MACE-MPA-0 (machine-learned potential) run on ordered Ta0.6Nb0.4W (space group P2/m, no. 10) finished: bulk modulus = 290 GPa
SG4 run on SrZnCl4 (001) (space group I4_1/a, no. 88), film 10.7 angstroms in thickness finished: ionization energy = 7.44 eV
HSE06 run on CrZn4, (110) film, about 13 Å thick ({210} on the underlying cubic axes), with Cd for the outermost Zn finished: work function = 3.52 eV
r2SCAN run on La2Pt2Au (space group P4/mbm, no. 127) finished: energy of formation = -1.14 eV/atom
LDA run on AgZn2Ga (110) (space group P4/mmm, no. 123), film 7.2 angstroms in thickness finished: calculated band gap = 0.00 eV
HSE06 run on LaAu2GaSi (100) (space group P4/nmm, no. 129), film 8.7 angstroms in thickness (remark: doubtful: it includes the strain energy of another functional's geometry) finished: surface energy = 1.21 J/m2
HSE06+D3 run on TiSnPt2Se8 (space group Cm, no. 8) finished: lattice constant a = 13.89 Å, lattice constant b = 3.681 Å, lattice constant c = 12.49 Å, density = 6.992 g/cm³, mean distance to the nearest neighbour = 2.522 Å, β of the conventional cell = 117.9 °
HSE06 run on Ge5Si (100) (space group P2_1, no. 4), H-terminated 11.8 Å slab finished: calculated smallest direct gap = 1.519 eV, surface energy relative to the bulk and H2 molecules = 0.250 J/m²